- Cu₂PtSc₄Mg (R-3m), (10-10) surface plane, thickness t = 4.0 Å: PET-OMat-S (machine-learned potential) γ_surf 1.21 J/m^2
- HgP2 (P43212), (001) surface, 4.9 Å film: PET-MAD-S 1.6 (machine-learned potential) γ_surf 0.42 J/m^2
- Bi₃AgO₄Br₂ (Amm2), (1 1 0) surface plane, thickness t = 5.9 Å: PBEsol γ_surf 0.57 J/m^2
- Pt₂La₃Si₄ (C2/m), (0 0 1) surface plane, thickness t = 8.3 Å: r²SCAN+SOC γ_surf 1.18 J/m^2
- CoPdZn2 (P4/mmm), (110) surface, 6.2 Å film: PET-OMat-S (machine-learned potential) γ_surf 1.40 J/m^2
- RbHS (R3m), (11-20) surface plane, thickness t = 12.9 Å: PBEsol (remark: doubtful: this method may have relaxed the cell to another structure than the given one) γ_surf 0.19 J/m^2
- Ru₅ZrSc₄ (P4/mmm), (1 0 1) surface plane, thickness t = 12.5 Å: HSE06 (remark: doubtful: it includes the strain energy of another functional's geometry) γ_surf 2.41 J/m^2
- AgCr₂S₄ (C2/m), (0 0 1) surface plane, thickness t = 10.5 Å: HSE06 (remark: doubtful: it includes the strain energy of another functional's geometry) γ_surf 1.56 J/m^2
- MnSc₂Ge₂ (P4/mbm), (1 0 0) surface plane, thickness t = 13.0 Å: PBEsol (remark: not the ground state) γ_surf 1.87 J/m^2
- L12 Ir₃Ta (Pm-3m), (3 1 1) surface plane, thickness t = 3.5 Å: HSE06 (remark: doubtful: it includes the strain energy of another functional's geometry) γ_surf 3.60 J/m^2
- Bi₂SnHg (Fm-3m), (1 1 0) surface plane, thickness t = 5.4 Å: PBEsol γ_surf 0.26 J/m^2
- Pd₇ScAs₂ (I4/mmm), (1 0 0) surface plane, thickness t = 8.0 Å: HSE06 (remark: doubtful: it includes the strain energy of another functional's geometry) γ_surf 1.19 J/m^2
- CsAsF4 (C2), (100) surface, 11.4 Å film: HSE06 γ_surf 0.07 J/m^2
- NbNi2 (I4/mmm), (001) surface, 11.7 Å film: r2SCAN γ_surf 2.61 J/m^2
- CuGePS (R3m), (11-20) surface, 5.6 Å film: SOGGA (remark: doubtful: it includes the strain energy of another functional's geometry) γ_surf 0.74 J/m^2
- IrMgP (Pnma), (1 0 0) surface plane, thickness t = 6.4 Å: PET-OMat-S (machine-learned potential) γ_surf 1.08 J/m^2